Computed values

PtCoAl4 (P4/mmm) was studied in LDA, where its formation energy equals -0.55 eV per atom.

Within LDA, lithium zinc nitride (P-43m) is found to have a hole mass (harmonic mean over directions) of 0.441 m_e, a shear modulus (Hill average) of 79.40 GPa, a Young's modulus (Hill average) of 195.4 GPa, a highest zone-centre vibration of the computed cell of 549.9 cm⁻¹ and an energy relative to the F-43m order of 82.20 meV/atom.

Within PBE+D3(BJ), SnTiS3Se (P3m1) (under biaxial strain of +0.8% in the (0001) plane) is found to have a lattice constant a of 3.587 Å, a lattice constant c of 11.50 Å, a density of 4.427 g/cm³, a mean distance to the nearest neighbour of 2.524 Å, a shortest distance from Se to its first shell of neighbours of 2.597 Å and a longest distance from Se to its first shell of neighbours of 2.597 Å.

Within r2SCAN, Ta2AsP (Imm2) is found to have a longest distance from As to its first shell of neighbours of 2.613 Å.